Computed values

Sn3S4Te2 in P3m1, no. 156, under biaxial strain of -1% in the (0001) plane | HSE06+D3(BJ) | average DOS within approximately ±0.2 eV of the Fermi level 0.172 states/eV per atom
Ni8B3C in P422, no. 89, +2.4% equibiaxial strain in (110), other strain components zero | HSE06 hybrid DFT | average DOS within approximately ±0.4 eV of the Fermi level 0.367 states/eV per atom | E(ε) − E(0) 16.49 meV per atom | average in-plane stress (σ_xx + σ_yy)/2 (tensile > 0) 12.18 GPa
GaInCu2O4 in R-3m, no. 166 | r²SCAN+D3(BJ)-ATM | E_form -1.37 eV/atom
SnGe4C in Cm, no. 8, uniaxial strain ε = -1% along [001] | HSE06 hybrid DFT | calculated bandgap energy 0.00 eV
Mn2Pt10AsP in I4/mmm, spins alternating (101) planes | r2SCAN meta-GGA | density 16.58 g/cm3 | mean distance to the closest neighbouring atom 2.552 angstrom
ordered Mg0.5Cd0.5S in P-4m2, no. 115 | SevenNet-0 (machine-learned potential) | V/N 24.6 Å3/atom
AgPdHf in I4mm, no. 107, uniaxial strain ε = -1% along [110] | vdW-DF2 | average DOS within approximately ±0.2 eV of the Fermi level 0.464 states/eV per atom | average band velocity magnitude at E_F 4.755 10⁵ m/s | E(ε) − E(0) 1.053 meV per atom | σ_uniaxial (tensile > 0) -1.744 GPa
Fe4CoPdAu2 in I4/mmm | r2SCAN meta-GGA (remark: doubtful: it includes the strain energy of another functional's geometry) | E_form 0.06 eV/atom
Zn2Cd2RbAs3 in P-4m2, no. 115 | PET-OMat-S (machine-learned potential) (remark: without LO-TO splitting) | top zone-centre optical mode 189 cm^-1
Fe6Co in R-3m, no. 166 | vdW-DF2 | average DOS within approximately ±0.2 eV of the Fermi level 1.681 states/eV per atom
TaCu3Se4 in I-42m, no. 121 | PET-OMat-S (machine-learned potential) | modulus of rigidity (Hill average) 16.86 GPa | Hill-averaged Young's modulus 46.53 GPa | second-order elastic constant C11 80.40 GPa | second-order elastic constant C12 57.30 GPa | second-order elastic constant C13 56.82 GPa | second-order elastic constant C33 80.31 GPa
NiRbO6I in P312, no. 149, external pressure of 1.5 GPa | HSE06 hybrid DFT | volumetric strain -2.684 %
SnFeNa2S4 in Fmm2, no. 42, at the lattice parameters of Ag2FeSnS4 | DFT (PBEsol) | net magnetization 0.00 μB/atom
Pd3Ni2Co4 in Immm, no. 71, at the lattice parameters of Ir4Ni2Pd3 | DFT (PBEsol) | calculated bandgap energy 0.00 eV
Al6WTi in C2/m, no. 12 | PET-OMat-S (machine-learned potential) | V/N 15.4 Å3/atom
scotlandite (PbSO3), sheared by +3.6% between the [010] and [100] axes | r2SCAN meta-GGA | mean distance to the closest neighbouring atom 1.740 angstrom | shortest bond length from S to its first coordination sphere 1.530 angstrom | longest center-to-vertex distance in the S coordination polyhedron 1.544 angstrom
D022-Al3Mg | MS-B86bl | V/N 17.9 Å3/atom
ScSb3Se4Te2, nanosheet, uniaxial ΔL/L_0 = +1% along the in-plane direction orthogonal to a shortest lattice vector | LAK | reciprocal of the direction-averaged inverse hole effective mass 0.659 m_0
Al2InZnMg in I4mm, no. 107 | PET-OMAD-S (machine-learned potential) | K_0 58 GPa
CrMo2W2N5 in P3m1, no. 156, external pressure of 5 GPa | DFT (PBEsol) | average DOS within approximately ±0.4 eV of the Fermi level 0.614 states/eV per atom
ω-Ti, sheared by +3.6% between the [11-20] and [1-100] axes | DFT (PBEsol) | average DOS within approximately ±0.2 eV of the Fermi level 1.001 states/eV per atom | average band velocity magnitude at E_F 2.233 10⁵ m/s | E(ε) − E(0) 3.862 meV per atom | tangential stress 2.075 GPa
Sc2SeTe2 in R-3m, no. 166 | HSE06 hybrid DFT | calculated lowest direct bandgap 1.751 eV
C10H6O6 in C2/c, no. 15, external pressure of 1.5 GPa | GW (G0W0 from HSE06) | calculated bandgap energy 4.84 eV
Si3TeO8 in C2 | r2SCAN meta-GGA | E_form -2.52 eV/atom
NiW3 in Pm-3n, no. 223, at the lattice parameters of Cr3Ni | AM05 | average DOS within approximately ±0.2 eV of the Fermi level 0.655 states/eV per atom | maximum atom-resolved spin moment 0.000 μ_B
Al2In3AsSb4 in Imm2, no. 44, at the lattice parameters of In3Ga2AsSb4 | DFT (PBEsol) | median photon energy of the optical transitions 3.084 eV
AgCSe3 in R-3c, no. 167 | DFT (PBEsol) | average DOS within approximately ±0.2 eV of the Fermi level 0.398 states/eV per atom
Zr3W2 in I4/mmm | r2SCAN meta-GGA | V/N 19.8 Å3/atom
K3TeO4F in P-43m, no. 215 | MS2 (remark: doubtful: it includes the strain energy of another functional's geometry) | E_form -1.74 eV/atom
FeZrBC in P4/nmm, no. 129 | MS2 (remark: not the ground state) | calculated bandgap energy 0.00 eV
SnHfS4 in P-3m1, no. 164, at the lattice parameters of HfTiS4 | HISS+SOC | calculated lowest direct bandgap 2.510 eV
La2Ni4InSi3 in P-4m2 | SevenNet-l3i5 (machine-learned potential) | E_form -0.67 eV/atom